## Mg3P2 (110)/B6P (10-11) heterostructure
r²SCAN+rVV10 with HSE06 band edges results
valence offset (film less substrate): -0.527 eV
conduction offset (film less substrate): -1.50 eV

## P42/mnm MgF2(101) on P63/m Ca5P3O12F(10-11)
r²SCAN+rVV10 with HSE06 band edges results
valence offset (film less substrate): -2.16 eV
conduction offset (film less substrate): -0.0766 eV

## I222 Ag2BaSnS4(001) on Fd-3m Y2Ti2O7(100)
r²SCAN+rVV10 with HSE06 band edges results
valence offset (film less substrate): 2.42 eV
conduction offset (film less substrate): -0.758 eV

## F-43m SiC(111)B on Cmcm KCuO2(110)
r²SCAN+rVV10 with HSE06 band edges results
valence offset (film less substrate): 1.44 eV
conduction offset (film less substrate): 0.724 eV